DFT results

Sc7Ti (P-6m2) / GGA-PBEsol / heat of formation: 0.04 eV per atom
InSiS₃ (P3̄1m, trigonal) / LDA (remark: doubtful: it includes the strain energy of another functional's geometry) / heat of formation: -0.69 eV per atom
intermetallic TiNiCoAl (F4̄3m, cubic) / HSE (remark: doubtful: a missing or small moment may come from starting with too little spin, or none) / heat of formation: -0.46 eV per atom
beryllium cadmium lead selenide (Be₂CdPbSe₄) (I4̄, tetragonal) / PET-OMat-S (machine-learned potential) / heat of formation: -0.57 eV per atom
intermetallic Ti₅Ru (Cmmm, orthorhombic) / GGA-PBEsol / heat of formation: -0.25 eV per atom
CdSb₂PbO₆ (R3, rhombohedral) / GGA-PBEsol / heat of formation: -1.10 eV per atom
K₂SiAs₂ (Ibam, orthorhombic) / rev-vdW-DF2 / heat of formation: -0.45 eV per atom
niobium titanium silicide (NbTiSi) (I4/mmm, tetragonal) / HSE / heat of formation: -0.70 eV per atom
LiCuGa2Se4 (I-4) / SevenNet-0 (machine-learned potential) / heat of formation: -0.70 eV per atom
Ta₅C₂Ge₂Sn (R3m, rhombohedral) / r²SCAN / heat of formation: 0.25 eV per atom
InGaB₂As₃Sb (Cm, monoclinic) / OFR2 (remark: doubtful: it includes the strain energy of another functional's geometry) / heat of formation: 0.05 eV per atom
ordered Mg₀.₂Cd₀.₂Zn₀.₆O (Imm2, orthorhombic) / GGA-PBEsol / heat of formation: -1.62 eV per atom
Ti7AlN2 (Fm-3m) / SevenNet-0 (machine-learned potential) / heat of formation: -0.88 eV per atom
intermetallic Hf₅Cr (Cmmm, orthorhombic) / GGA-PBEsol / heat of formation: 0.10 eV per atom
Mo2PtRh (P4/mmm) / MS2 (remark: doubtful: it includes the strain energy of another functional's geometry) / heat of formation: -0.28 eV per atom
thallium bismuth sulfide (Tl₃BiS₄) (I4/mmm, tetragonal) / r²SCAN / heat of formation: -0.34 eV per atom
ZrNbSi₂O₇ (C2, monoclinic) / HSE (remark: doubtful: it includes the strain energy of another functional's geometry) / heat of formation: -2.73 eV per atom
aluminum thiophosphate (I222, orthorhombic) / LDA (remark: doubtful: it relaxed to a cell whose proportions differ from the given one's by over 8%) / heat of formation: -0.69 eV per atom
Zr4CN3 (Pm) / HSE / heat of formation: -1.29 eV per atom
antiperovskite Sr₃SnO (Pm3̄m, cubic) / r²SCAN / heat of formation: -1.70 eV per atom
LiAgSc₂Se₃Te (P1, triclinic) / vdW-DF-cx / heat of formation: -1.10 eV per atom
ordered Mg₀.₂₅Zn₀.₇₅O (R3̄m, rhombohedral) / GGA-PBEsol / heat of formation: -1.72 eV per atom
zirconium tungsten silicide (ZrWSi) (Pnma, orthorhombic) / PET-OMat-S (machine-learned potential) / heat of formation: -0.64 eV per atom
Li₆NO₅I (F4̄3m, cubic) / SevenNet-l3i5 (machine-learned potential) / heat of formation: -1.36 eV per atom